First-principles data

Crystal, Symmetry, System, Theory, Remark, Defect formation enthalpy ΔH_f [eV]
ordered Mg0.125Zn0.875S0.125Se0.875, "Cm, monoclinic", "neutral Mg_Zn defect (site 5 of 5), supercell size: 32 atoms, reference: pure elements", HSE, doubtful: it includes the strain energy of another functional's geometry, -1.00
CaMg6Cu6, "P6/mmm, hexagonal", "neutral Ca_Mg defect (14-fold site), supercell size: 39 atoms, reference: pure elements", DFT-LDA, doubtful: it includes the strain energy of another functional's geometry, -0.02
Cd5Zn2S6Se, "R3m, rhombohedral", "neutral Cd_Zn defect (next to 4 S), supercell size: 42 atoms, reference: pure elements", r²SCAN, -, 0.05
La2MoO6, "P2_1/c, monoclinic", "neutral V_La defect, supercell size: 36 atoms, reference: pure elements", HSE, -, 12.31